Calculated properties

With r²SCAN+rVV10, we obtain for the reaction Mo(CO)6 → Mo(CO)5* + CO on θ-TaN(0001) surface with NH at full coverage in place of the next N layer (lateral cell area: 0.89 nm²) (remark: a structure isn't fully relaxed) a d_TS(Mo–C) of the bond cleaved in the reaction of 3.38 Å, a minimum possible magnitude of the transition state's imaginary frequency of 61 cm-1 and a ZPE correction to the transition-state energy, relative to the separated reactants of -0.06 eV.
With r²SCAN+rVV10, we obtain for the reaction Mo(CO)6 → Mo(CO)5* + CO* (and then CO leaves to the gas) on Cu(100) carrying one Cl per two surface atoms in fourfold hollows, c(2×2) ordered (lateral cell area: 1.01 nm²) a d_TS(Mo–C) of the bond cleaved in the reaction of 3.10 Å, a minimum possible magnitude of the transition state's imaginary frequency of 84 cm-1 and a ZPE correction to the transition-state energy, relative to the separated reactants of -0.03 eV.